{"compound": "Al(111) + 10.9 Cl/nm² (adsorbed on the bare surface)", "system": "0.83 nm² cell", "method": "r2SCAN+rVV10", "remark": "a rebuilt layer, which a real surface needn't reach; from a provisional projection", "average ICOHP of the Cl-Al bonds for added Cl coordinated to 1 Al [eV]": -7.07, "average Cl–Al ICOBI of added Cl atoms coordinated to 1 Al": 0.88}